First-principles data

- cubic ordered ZnSe₀.₂₅S₀.₇₅ in P4̄3m, #215, iridium atom occupying a zinc lattice site, alloy with ordered site occupancies: r2SCAN meta-GGA r_min(Ir–S), charge state q = +2 2.28 angstrom, displacement of Ir from the lattice site in charge state +2 0.12 angstrom, r_min(Ir–S), charge state q = 0 2.38 angstrom, displacement of Ir from the lattice site in charge state 0 0.06 angstrom, r_min(Ir–S), charge state q = -1 2.33 angstrom, displacement of Ir from the lattice site in charge state -1 0.39 angstrom